DFT results

ωB97M-V/C-PCM//B3LYP-D4 run on HCl-assisted oxidation by H₂O₂ in water of the Si-Ge bond in a SiH(GeH₃)(OH)-GeH₃ cluster representing SiGe, 3 additional explicit water molecules, 1 M preassociated etchant, stepwise oxidation (remark: this method missed its lab check; ωB97M-V's barriers for Ge and SiGe are far above those from measured etch rates) finished: largest free energy barrier at 25 °C measured from the reactants or any preceding minimum = 92.5 kJ/mol, lg(k/s⁻¹) per bond from Eyring theory at 25 °C and c(preassociated etchant) = 1 mol/L = -3.4